Computed values

gaseous Al(CH3O)Cl2, 10 Pa partial pressure, N2 buffer gas at 100 Pa / unimolecular rate theory on CCSD(T)//PBE0-D3(BJ) (remark: the same calculation in ωB97M-V missed its lab check on main-group rates) / log₁₀ of the overall single-step unimolecular decomposition rate (s⁻¹) at 100 °C -13.5 / log₁₀ of the overall single-step unimolecular decomposition rate (s⁻¹) at 200 °C -7.9 / log₁₀ of the overall single-step unimolecular decomposition rate (s⁻¹) at 300 °C -4.2 / log₁₀ of the overall single-step unimolecular decomposition rate (s⁻¹) at 400 °C -1.6 / onset temperature of one-step unimolecular decomposition, criterion k_tot = 0.01 s⁻¹ 380 °C
gaseous RhO2, 10 Pa partial pressure, N2 buffer gas at 100 Pa / unimolecular rate theory on PBE0-D3(BJ) (remark: the same calculation in ωB97M-V missed its lab check on main-group rates) / log₁₀ of the overall single-step unimolecular decomposition rate (s⁻¹) at 100 °C -31.1 / log₁₀ of the overall single-step unimolecular decomposition rate (s⁻¹) at 200 °C -22.6 / log₁₀ of the overall single-step unimolecular decomposition rate (s⁻¹) at 300 °C -17.1 / log₁₀ of the overall single-step unimolecular decomposition rate (s⁻¹) at 400 °C -13.2
gaseous Al(CH3CH(CH2)CH3)Cl2, 10 Pa in 100 Pa of N2 / unimolecular rate theory on ωB97M-V//PBE0-D3(BJ) (remark: this method missed its lab check on main-group rates) / log₁₀ of the overall single-step unimolecular decomposition rate (s⁻¹) at 100 °C -4.9 / log₁₀ of the overall single-step unimolecular decomposition rate (s⁻¹) at 200 °C -1.2 / log₁₀ of the overall single-step unimolecular decomposition rate (s⁻¹) at 300 °C 1.2 / log₁₀ of the overall single-step unimolecular decomposition rate (s⁻¹) at 400 °C 2.9 / onset temperature of one-step unimolecular decomposition, criterion k_tot = 0.01 s⁻¹ 175 °C
gaseous Al(N(CH3)2)2(acac), 10 Pa in 100 Pa of N2, acac: acetylacetonate / unimolecular rate theory on PBE0-D3(BJ) (remark: the same calculation in ωB97M-V missed its lab check on main-group rates) / log₁₀ of the overall single-step unimolecular decomposition rate (s⁻¹) at 100 °C -7.2 / log₁₀ of the overall single-step unimolecular decomposition rate (s⁻¹) at 200 °C -1.7 / log₁₀ of the overall single-step unimolecular decomposition rate (s⁻¹) at 300 °C 1.4 / log₁₀ of the overall single-step unimolecular decomposition rate (s⁻¹) at 400 °C 3.1 / onset temperature of one-step unimolecular decomposition, criterion k_tot = 0.01 s⁻¹ 195 °C